Computed values

At the Boltzmann equation in the hybrid HSE06, with Mg's mass set to 65.4 level, Cu1 In1 Mg2 S4 (I4̄2m) (temperature: 300, mass of: Mg, mass: 65.4) shows an average κL at 300 K (HSE06 BTE, one element's mass modified) of 8.72 W/m-K, a largest principal value of the HSE06 BTE lattice thermal conductivity tensor at 300 K after mass substitution on one element of 8.82 W/m-K, a smallest principal value of the HSE06 BTE lattice thermal conductivity tensor at 300 K with the mass of one element artificially altered of 8.53 W/m-K, a phonon thermal conductivity anisotropy (highest/lowest direction) at 300 K from the Boltzmann equation in HSE06, with mass substitution on one element of 1.03, an average κL without isotope scattering at 300 K (HSE06 BTE, one element's mass modified) of 8.82 W/m-K and a HSE06-BTE average phonon linewidth normalized by frequency at 300 K with mass substitution on one element of 2.81 %.
At the Boltzmann equation in the hybrid HSE06, with Cd's mass set to 40.1 level, Cd1 O8 Zn7 (P3m1) (temperature: 300, mass of: Cd, mass: 40.1) shows an average κL at 300 K (HSE06 BTE, one element's mass modified) of 27.27 W/m-K, a largest principal value of the HSE06 BTE lattice thermal conductivity tensor at 300 K after mass substitution on one element of 28.97 W/m-K, a smallest principal value of the HSE06 BTE lattice thermal conductivity tensor at 300 K with the mass of one element artificially altered of 26.42 W/m-K, a phonon thermal conductivity anisotropy (highest/lowest direction) at 300 K from the Boltzmann equation in HSE06, with mass substitution on one element of 1.10, an average κL without isotope scattering at 300 K (HSE06 BTE, one element's mass modified) of 29.12 W/m-K and a HSE06-BTE average phonon linewidth normalized by frequency at 300 K with mass substitution on one element of 1.10 %.
At the Boltzmann equation in the hybrid HSE06, with Sr's mass set to 40.1 level, As1 Li1 Sr1 (Pnma) (temperature: 300, mass of: Sr, mass: 40.1) shows an average κL at 300 K (HSE06 BTE, one element's mass modified) of 3.17 W/m-K, a largest principal value of the HSE06 BTE lattice thermal conductivity tensor at 300 K after mass substitution on one element of 4.16 W/m-K, a smallest principal value of the HSE06 BTE lattice thermal conductivity tensor at 300 K with the mass of one element artificially altered of 2.46 W/m-K, a phonon thermal conductivity anisotropy (highest/lowest direction) at 300 K from the Boltzmann equation in HSE06, with mass substitution on one element of 1.69, an average κL without isotope scattering at 300 K (HSE06 BTE, one element's mass modified) of 3.18 W/m-K and a HSE06-BTE average phonon linewidth normalized by frequency at 300 K with mass substitution on one element of 2.20 %.